c-silicon, Cd_{Si} defect, total magnetic moment 1 μB for q = -1 and 0 μB for q = -2 by HISS (remark: such values missed their lab check) -> vertical luminescence energy for conduction-band electron capture, initial defect charge -1 0.25 eV, vertical photoionization energy for electron emission from charge state -2 0.58 eV, vertical emission energy for radiative hole capture at charge state -2 0.84 eV, optical ionization energy (vertical) for hole detrapping from charge -1 1.17 eV
zinc-blende cadmium telluride [F-43m], Si_{Cd} defect by r2SCAN+rVV10 with HSE06 band edges (remark: a charge may not be stable) -> ZPL energy for hole capture by the +1 charge state 0.90 eV, Franck–Condon shift for hole capture at charge +1 0.43 eV, average phonon energy ⟨ħω⟩ for hole trapping at a defect of charge +1 15 meV, HR factor S, lower limit (h⁺ capture, charge state +1) 29.0, classical activation barrier to radiationless hole capture at a centre of charge +1 0.13 eV, emission bandwidth at 300 K for hole capture by a center of charge +1 0.35 eV
amorphous In-Ga-Zn oxide (In:Ga:Zn = 2:3:1), O atom (bonded to 1 In and 2 Ga; 3.91 Å from the defect) at interstitial H (charge +1; as a hydroxyl; nearest metals Zn at 2.3 Å, Ga at 2.6 Å, In at 2.6 Å, In at 2.7 Å and Ga at 2.9 Å) by r²SCAN (remark: such values missed their lab check; a learned potential made the glass) -> C_Q(¹⁷O) 5.95 MHz, electric-field-gradient (EFG) asymmetry η 0.60
amorphous In-Ga-Zn oxide (In:Ga:Zn = 1:3:2), O atom (bonded to 2 Ga and 2 Zn at 1.86 to 2.18 Å), defect-free, quenched sample 6 by r²SCAN (remark: such values missed their lab check; a learned potential made the glass) -> C_Q(¹⁷O) -2.78 MHz, electric-field-gradient (EFG) asymmetry η 0.27